Calculated properties

* chromium iron silicide CrFeSi2 (space group Fm-3m, #225): DFT (PBEsol) crystal density 6.247 g/cm^3, mean nearest-neighbour (NN) spacing 2.419 angstrom, a-axis lattice constant 5.587 angstrom, mean distance between the chromium site and the 8 closest atoms 2.419 angstrom
* full-Heusler MnCo2Si, biaxially strained by -1.2% in the (001) plane: DFT (PBEsol) net magnetic moment μ 1.25 μB/atom [expt.: unstrained MnCo2Si (Fm-3m): saturation moment per atom 1.24 μB (bulk)]
* barium nickel oxide BaNiO2 (space group Cmcm, #63), biaxially strained by +1.6% in the (100) plane: hybrid DFT (HSE06) maximum distance from Ni to its first-shell neighbors 1.881 angstrom, out-of-plane strain ε⊥ for the (100) orientation -0.758 %
* Mg3Zn3S5Se (space group P1), +2.4% uniaxial strain along [100]: hybrid DFT (HSE06) theoretical smallest valence-to-conduction band gap at the same k-point 3.619 eV, elastic strain energy 2.620 meV atom⁻¹, applied uniaxial stress (σ > 0 for tension) 1.691 GPa
* TiWCSi (space group R3m, #160), using the ZrWCSi cell parameters: PBEsol+DMFT maximum dynamically screened moment of a d shell in the paramagnetic state 0.106 μ_B, largest instantaneous d-electron local moment 1.565 μ_B, quasiparticle mass enhancement 1.065
* lanthanum thallium sulfide LaTlS2 (space group R-3m, #166): DFT (r2SCAN) theoretical Eg 2.36 eV
* intermetallic MnPt2Co (space group I4/mmm, #139): DFT (r2SCAN) (remark: not the ground state) net magnetic moment μ 1.57 μB/atom
* Hf4WCN4 (space group I4mm): MS0 cell volume per atom 11.3 Å³/atom